Calculated properties

Q: What does r²SCAN+rVV10 give for the etch step (*O)2SiF2 + HCl(g) → (*O)SiClF2 + *OH (HCl breaking the Si-O back bond) on OH-covered SiO2 (0001) surface (α-quartz model) with 9.7 silanediol-type hydroxyls per nm², counted as OH (1.44 nm² cell) (remark: the saddle covers only a later part of the step)?
A: The r(Si-Cl) at the TS, bond formed is 2.22 Å, the r(O-H) at the TS, bond formed is 0.99 Å, the Cl-H separation at the saddle point (bond broken in the reaction) is 2.47 Å, the Si-O separation at the saddle point (bond broken in the reaction) is 1.86 Å and the lower bound on the imaginary-mode wavenumber of the transition state is 50 cm-1.